First-principles data

Calculations on HfPtSe2Te2 [P-3m1] with hybrid DFT (HSE06) yield a N(E) within ~0.4 eV of E_F of 0.112 states/eV per atom.